Computed values

α-SnS (space group Pnma)
functional: LDA
electron effective mass: 0.17 electron masses
experiment: electron mass = 0.45 m_e (density-of-states, approximate)